optB88-vdW predicts that Ga substituting for Si in ThSi2-type YSi2 (I41/amd) (1 in 36) (remark: doubtful: it includes the strain energy of another functional's geometry) has a substitutional energy of -0.36 eV.

PBEsol gives antimony incorporated on the selenium sublattice (site 3 of 3) in a sheet of ordered InSe0.75S0.25 (1 in 12) a substitutional energy of 2.20 eV.

mBEEF predicts that Y substituting for Mg in wurtzite MgTe (P63mc) (1 in 24) (remark: doubtful: it includes the strain energy of another functional's geometry) has a substitutional energy of 0.81 eV.

r2SCAN gives manganese incorporated on the vanadium sublattice in intermetallic V4Al5 (I4/mmm) (1 in 12) (remark: doubtful: the cells may be in different spin or electronic states, so their differences needn't come from the stated change) a substitutional energy of -0.46 eV.